| formula | system | method | remark | energy of the 0/-2 transition level relative to the valence-band edge of GaAs [eV] |
|---|---|---|---|---|
| interstitial O near the interface of Al2O3 on Ga-terminated GaAs(001) | 1.0 Å into the amorphous Al2O3 from interface 2, the lower cation-terminated (001) face of GaAs against Al2O3, bonded to 1 Al + 2 Ga at charge +2, bonded to 1 Al + 2 Ga at charge -2 | TASK | one site in one model; includes a wider rearrangement of the stack; the defect moves or rebonds away from this site; not converged with the cell's size; the same calculation in HSE06 missed its lab check | 0.57 |